Mn4Co8Ga3Al [R-3m], substitutional lithium impurity at the gallium site (Li_{Ga}) (site 2 of 2), 1 out of 9
functional: PBEsol
density of states within about 0.4 eV of the Fermi level: 0.807 states/eV per atom
spin polarisation near the Fermi level: 59.91 %
net spin moment of the cell: 46.89 μB
largest spin moment on one atom: 2.627 μB

Hf2InN [R-3m], substitutional oxygen impurity at the nitrogen site (O_{N}), 1 out of 7
functional: HSE06
density of states within about 0.4 eV of the Fermi level: 0.316 states/eV per atom

Ca3YPd4 [P4/mmm]
functional: r2SCAN
density of states within about 0.4 eV of the Fermi level: 0.384 states/eV per atom

rock-salt hafnium(IV) carbide [Fm-3m], substitutional chromium impurity at the hafnium site (Cr_{Hf}), 1 out of 16
functional: r2SCAN
density of states within about 0.4 eV of the Fermi level: 0.191 states/eV per atom
spin polarisation near the Fermi level: 34.67 %
largest spin moment on one atom: 2.420 μB